Simulation summary

formula  space group  case  method  remark  result  expt.
Fe2CoPdB2  Pma2  -  PBEsol  -  mean density of states in a window of roughly ±0.4 eV centred on E_F 0.794 states/eV per atom; spin polarization near the Fermi level -33.88 %; maximum local spin moment 2.220 Bohr magnetons  -
W4CoAl7  Imm2  -  LDA  -  mean density of states in a window of roughly ±0.4 eV centred on E_F 0.646 states/eV per atom  -
MoB₂  P6₃/mmc  -  PBE  -  mean density of states in a window of roughly ±0.4 eV centred on E_F 0.293 states/eV per atom  -
layered perovskite MoSr₂O₄  I4/mmm  -  PBEsol  -  mean density of states in a window of roughly ±0.4 eV centred on E_F 0.349 states/eV per atom  -
Al₈Co₂InCa  Cmmm  -  r2SCAN  -  mean density of states in a window of roughly ±0.4 eV centred on E_F 0.222 states/eV per atom  -
Co3NiSi8  C2/m  -2.4% uniaxial strain along [001]  PBE  -  mean density of states in a window of roughly ±0.4 eV centred on E_F 0.278 states/eV per atom; E_strained − E_unstrained 4.596 meV/atom; tension-positive uniaxial stress -4.761 GPa  -
Ti₃HfN₂  Pmn2₁  -  r2SCAN  -  mean density of states in a window of roughly ±0.4 eV centred on E_F 0.465 states/eV per atom  -
Ni₂PAs  Amm2  ε_biax = -1.5% in the (001) plane  PBEsol  -  mean density of states in a window of roughly ±0.4 eV centred on E_F 0.531 states/eV per atom; E_strained − E_unstrained 4.192 meV/atom; average in-plane stress (tensile positive) -3.297 GPa  -
Co₂Ta₉S₆  P-62m  +1.5% (0001) biaxial strain, out-of-plane dimension fixed  PBE  -  mean density of states in a window of roughly ±0.4 eV centred on E_F 0.515 states/eV per atom; E_strained − E_unstrained 6.402 meV/atom; average in-plane stress (tensile positive) 3.841 GPa  -
WRuO₅  Pmma  -  LDA  doubtful  mean density of states in a window of roughly ±0.4 eV centred on E_F 0.222 states/eV per atom  -
Mo3ReS8  P-6m2  +1.5% biaxial strain in the (0001) plane  PBE+D3(BJ)  doubtful  mean density of states in a window of roughly ±0.4 eV centred on E_F 0.268 states/eV per atom; spin polarization near the Fermi level 18.45 %  -
Zn₂Co₃  R-3m  ferromagnetic (11-20) sheets with alternating magnetization  PBE  -  mean density of states in a window of roughly ±0.4 eV centred on E_F 1.458 states/eV per atom; maximum local spin moment 0.968 Bohr magnetons; relative energy (reference: run with ferromagnetic initial moments) 130.3 meV per Co atom  -
VLi₈O₆  R-3  -  WC  doubtful  mean density of states in a window of roughly ±0.4 eV centred on E_F 0.241 states/eV per atom; spin polarization near the Fermi level 99.75 %  -
B2 AuMn  -  ε_biax = -1.5% in the (111) plane  PBEsol  -  mean density of states in a window of roughly ±0.4 eV centred on E_F 0.582 states/eV per atom; maximum local spin moment 3.785 Bohr magnetons  unstrained AuMn (distorted CsCl type, P4/mmm): ordered moment = 3.5 μB (for Mn)
Bi3TiAl2O9  P4/mmm  at 12 GPa  PBEsol  -  mean density of states in a window of roughly ±0.4 eV centred on E_F 0.180 states/eV per atom  -
GeWO₅  Pmma  -  PBEsol  doubtful  mean density of states in a window of roughly ±0.4 eV centred on E_F 0.176 states/eV per atom  -
Ti₇HfN₈  P2/m  -1.5% (100) biaxial strain, out-of-plane dimension fixed  PBEsol  -  mean density of states in a window of roughly ±0.4 eV centred on E_F 0.378 states/eV per atom; E_strained − E_unstrained 10.51 meV/atom; average in-plane stress (tensile positive) -11.85 GPa  -
Sn₂Pb  P2  -  PBE+D3  doubtful  mean density of states in a window of roughly ±0.4 eV centred on E_F 0.492 states/eV per atom  -
Al₄Cu₃Ag₃La₂  Amm2  uniaxial [010] strain of +1.6%  PBE  -  mean density of states in a window of roughly ±0.4 eV centred on E_F 0.459 states/eV per atom; E_strained − E_unstrained 1.482 meV/atom; tension-positive uniaxial stress 1.559 GPa  -
Al₅Ir  R-3c  ε_biax = -1.6% in the (0001) plane  PBE  -  mean density of states in a window of roughly ±0.4 eV centred on E_F 0.382 states/eV per atom  -
Mo₂WTaSe₈  P-6m2  -  r2SCAN  -  mean density of states in a window of roughly ±0.4 eV centred on E_F 0.184 states/eV per atom  -
RuMoN₂  Cmc2₁  ε_biax = -1% in the (001) plane  PBE  -  mean density of states in a window of roughly ±0.4 eV centred on E_F 0.573 states/eV per atom; E_strained − E_unstrained 3.239 meV/atom; average in-plane stress (tensile positive) -4.940 GPa  -
IrNi7Si8  Cm  at 6 GPa  r2SCAN  -  mean density of states in a window of roughly ±0.4 eV centred on E_F 0.238 states/eV per atom  -
TaAl5  R-3c  +0.75% uniaxial strain along [0001]  PBEsol  -  mean density of states in a window of roughly ±0.4 eV centred on E_F 0.282 states/eV per atom; tension-positive uniaxial stress 1.789 GPa  -